formula & symmetry & case & experimental value & theory & remark & result \\
\hline
IrNi$_{7}$Ge$_{2}$Si$_{6}$ & Pm & (001) plane strained biaxially by +1% & - & r2SCAN+rVV10 & - & density of states within about 0.4 eV of the Fermi energy 0.280 states/eV per atom \\
KLaV$_{2}$O$_{6}$ & P4/mmm & - & - & AM05+U & - & density of states within about 0.2 eV of the Fermi energy 0.235 states/eV per atom; maximum atom-resolved spin moment 1.140 μB \\
Cd4SSe2Te & P3m1 & - & - & DFT-PBEsol & without LO-TO splitting & highest phonon wavenumber at q = 0 (without LO–TO splitting) 267 1/cm \\
Li$_{4}$AgF$_{5}$ & C2/m & +1.5% (001) biaxial strain, out-of-plane dimension fixed & - & PET-MAD-S 1.6+D3(BJ) (machine-learned potential) & - & total energy per atom referenced to zero strain 1.972 meV atom⁻¹; average in-plane stress (tensile positive) 2.135 GPa \\
KMgScN$_{2}$ & P$\bar{4}$m2 & under uniaxial strain of +0.8% in the [001] direction & - & DFT-PBEsol & - & lowest zone-center optical phonon frequency (negative if imaginary) 50.51 1/cm \\
ordered SnTe$_{0.5}$S$_{0.5}$Se & - & two-dimensional structure & - & DFT-r2SCAN & doubtful & work function Φ 5.30 eV \\
B4 magnesium monoxide & - & - & MgO (Fm-3m): shear modulus 131 GPa; MgO (cubic, Fm-3m): Young's modulus 320 GPa & PET-OMAD-S (machine-learned potential) & - & polycrystalline shear modulus in the Voigt-Reuss-Hill approximation 41.46 GPa; Young's modulus (Voigt–Reuss–Hill average) 111.0 GPa; elastic stiffness coefficient c$_{11}$ 192.1 GPa; elastic stiffness coefficient c$_{12}$ 106.2 GPa; elastic stiffness coefficient c$_{13}$ 96.96 GPa; elastic stiffness coefficient c$_{33}$ 111.0 GPa \\
silicon(IV) oxide & Pccn & (100) plane strained biaxially by -0.8% & - & DFT-PBEsol & - & total energy per atom referenced to zero strain 1.124 meV atom⁻¹; average in-plane stress (tensile positive) -1.536 GPa \\